Computed values

Q: What does PBEsol give for Mn4S3Te (Cm, monoclinic) (remark: not the ground state)?
A: The N(E) within ~0.2 eV of EF is 0.674 states/eV per atom, the spin polarisation near the Fermi level is -53.52 % and the maximum site-projected spin moment is 4.291 μB.

Task: estimate the PBEsol result for Y2Pt6B (Fm-3m, cubic) (lattice parameters set to Y2Ni6B values).
Answer: N(E) within ~0.2 eV of EF 0.656 states/eV per atom

Q: What does WC give for Heusler NbRu2Al (uniaxial [001] strain of +0.8%)?
A: The N(E) within ~0.2 eV of EF is 0.077 states/eV per atom.

Task: estimate the PBEsol result for ZrTiWSi6 (P2, monoclinic).
Answer: N(E) within ~0.2 eV of EF 0.258 states/eV per atom, Hill shear modulus 133.7 GPa, Young's modulus E in the Hill approximation 318.6 GPa, Poisson's ratio (Voigt–Reuss–Hill average) 0.192, longitudinal sound velocity vl (polycrystalline) 7.451 km/s and transverse elastic wave velocity in the polycrystal 4.603 km/s